Compound  Space group  Case  Functional  Result
monoclinic TiNb₅C₃N₃  Cm, #8  O dopant on a C site (site 2 of 3), 16.7% O-doped  GGA-PBEsol  mean density of states in a window of roughly ±0.4 eV centred on E_F 0.378 states/eV per atom
trigonal CrFeTe₂  P-3m1, #164  -  SevenNet-0 (machine-learned potential)  elastic constant C44 19.45 GPa; Voigt-Reuss-Hill Poisson ratio ν_VRH 0.308; longitudinal wave velocity of the polycrystalline aggregate 2.593 km/s; aggregate shear-wave velocity V_S 1.366 km/s; Debye temperature from elastic constants 166.8 K
Ge2STe  Cm  (010) surface, 4.0 Å film  CHGNet 0.3.0 (machine-learned potential)  E_surf 0.1 J m-2
rhombohedral BaAlBTiO₆  R3, #146  -  GGA-PBE  volumetric mass density 3.920 g/cm^3; average distance from each atom to its closest neighbor 1.727 Å; a-axis length 5.048 Å; unit-cell parameter c 18.37 Å; mean interatomic distance between boron and its 3 nearest neighbouring atoms 1.415 Å; mean interatomic distance between aluminum and its 3 nearest neighbouring atoms 1.829 Å